Computed values

diamond cubic silicon, Al-In pair (AlSi–InSi), charge -1, spin 1/2, about C3v symmetry, nucleus: Si with 4 Si at 2.35 to 2.36 Å, 5.81 Å from the atom with the most spin, mean of 3 alike / r2SCAN on HSE06 geometries / atomic spin population (Voronoi partitioning): 0.013 electrons